BaCdLa$_{2}$ (#99) by r²SCAN+SOC -> enthalpy of formation -0.13 eV/atom
Ag$_{2}$PbSe$_{2}$Te (#36) by DFT-r2SCAN -> DOS within ~0.4 eV of E$_{F}$ 0.366 states/eV per atom
TiW2NbSi4 (Pmm2) by DFT-PBEsol (remark: without LO-TO splitting) -> highest phonon wavenumber at q = 0 (without LO–TO splitting) 427 1/cm
AgCuO$_{10}$Se$_{4}$ (#2) by r²SCAN+D4 -> V/N 14.6 Å^3/atom